We ran r2SCAN+rVV10 and PBEsol+U on AgMnInTe3 (space group No. 8) (remark: signs depend on the cell's orientation) and found that its piezoelectric stress constant (e31) is 0.08 C m⁻², its piezoelectric stress constant (e32) is -0.06 C m⁻², its piezoelectric stress constant (e33) is 0.01 C m⁻² and its piezoelectric stress constant (e35) is 0.00 C m⁻². We ran r2SCAN+rVV10 and r2SCAN on BaSrMgBi2 (space group No. 36) (remark: signs depend on the cell's orientation) and found that its piezoelectric stress constant (e15) is 0.07 C m⁻², its piezoelectric stress constant (e24) is 0.21 C m⁻², its piezoelectric stress constant (e31) is 0.03 C m⁻², its piezoelectric stress constant (e32) is 0.52 C m⁻² and its piezoelectric stress constant (e33) is -0.71 C m⁻². We ran r2SCAN on CsBrO3 (space group No. 160) (remark: signs depend on the cell's orientation) and found that its piezoelectric stress constant (e15) is -0.22 C m⁻², its piezoelectric stress constant (e22) is 0.07 C m⁻², its piezoelectric stress constant (e31) is -0.13 C m⁻² and its piezoelectric stress constant (e33) is -0.29 C m⁻². We ran r2SCAN+U and HSE06 on CaLaMnCrO6 (space group No. 7) (remark: signs depend on the cell's orientation) and found that its piezoelectric stress constant (e31) is -0.02 C m⁻², its piezoelectric stress constant (e32) is 0.04 C m⁻², its piezoelectric stress constant (e33) is 0.04 C m⁻² and its piezoelectric stress constant (e35) is -0.06 C m⁻². We ran r2SCAN+U and HSE06 on CrTiWO6 (space group P42nm) (remark: signs depend on the cell's orientation) and found that its piezoelectric stress constant (e15) is 0.18 C m⁻², its piezoelectric stress constant (e31) is 0.40 C m⁻² and its piezoelectric stress constant (e33) is 0.60 C m⁻². We ran r2SCAN on SrPtWO6 (space group No. 149) (remark: signs depend on the cell's orientation) and found that its piezoelectric stress constant (e14) is 0.21 C m⁻² and its piezoelectric stress constant (e22) is -0.17 C m⁻². When AgAlTeSe (space group No. 9) is calculated with r2SCAN+rVV10 and r2SCAN (remark: signs depend on the cell's orientation), the piezoelectric stress constant (e31) is -0.04 C m⁻², the piezoelectric stress constant (e32) is 0.05 C m⁻², the piezoelectric stress constant (e33) is 0.00 C m⁻² and the piezoelectric stress constant (e35) is 0.03 C m⁻². When TaMnCoGa (space group No. 216) is calculated with r2SCAN (remark: signs depend on the cell's orientation), the piezoelectric stress constant (e14) is -0.52 C m⁻². We ran r2SCAN+rVV10 and r2SCAN on Y2Ag2Te3S (space group No. 8) (remark: signs depend on the cell's orientation) and found that its piezoelectric stress constant (e31) is 0.28 C m⁻², its piezoelectric stress constant (e32) is -0.44 C m⁻², its piezoelectric stress constant (e33) is -0.11 C m⁻² and its piezoelectric stress constant (e35) is -0.07 C m⁻². We ran r2SCAN+rVV10 and r2SCAN on AsOF3 (space group No. 1) (remark: signs depend on the cell's orientation) and found that its piezoelectric stress constant (e31) is 0.19 C m⁻², its piezoelectric stress constant (e32) is -0.05 C m⁻², its piezoelectric stress constant (e33) is 0.22 C m⁻², its piezoelectric stress constant (e34) is 0.01 C m⁻², its piezoelectric stress constant (e35) is -0.02 C m⁻² and its piezoelectric stress constant (e36) is 0.02 C m⁻². When ZnSnSbP (space group No. 9) is calculated with r2SCAN+rVV10 and r2SCAN (remark: signs depend on the cell's orientation), the piezoelectric stress constant (e11) is -0.10 C m⁻², the piezoelectric stress constant (e12) is -0.04 C m⁻², the piezoelectric stress constant (e13) is -0.04 C m⁻², the piezoelectric stress constant (e15) is 0.07 C m⁻², the piezoelectric stress constant (e24) is -0.06 C m⁻² and the piezoelectric stress constant (e26) is 0.03 C m⁻². When NaY3SiS7 (space group No. 173) is calculated with r2SCAN (remark: signs depend on the cell's orientation), the piezoelectric stress constant (e14) is -0.12 C m⁻², the piezoelectric stress constant (e15) is -0.23 C m⁻², the piezoelectric stress constant (e31) is -0.27 C m⁻² and the piezoelectric stress constant (e33) is 1.98 C m⁻².